DFT results

Q: What does HSE06 (partly with r2SCAN force constants) + T-matrix and Boltzmann transport give for W on Si's site in 4H-SiC [P63mc] (4H polytype, quasi-cubic (k) Si site, neutral, 2 unpaired electrons, 1e20 defects/cm³, 300 K, relaxation-time approximation) (remark: the same calculation in r2SCAN missed its lab check; leaves out scattering by the defect's spin or reorientation; from a small supercell, whose images affect the defect strongly)?
A: The phonon frequency (below which 50% of the heat is carried) is 6.3 THz and the phonon mean free path (below which 50% of the heat is carried) is 87 nm.

Q: What does HSE06 (partly with r2SCAN force constants) + T-matrix and Boltzmann transport give for Mn on Mg's site in MgO [Fm-3m] (charge +2, 3 unpaired electrons, no free-carrier scattering, 1e20 defects/cm³, 300 K, relaxation-time approximation) (remark: the same calculation in r2SCAN missed its lab check on dopants that give free carriers; the defect's scattering is probably a little low; leaves out scattering by the defect's spin or reorientation)?
A: The phonon frequency (below which 50% of the heat is carried) is 5.6 THz and the phonon mean free path (below which 50% of the heat is carried) is 38 nm.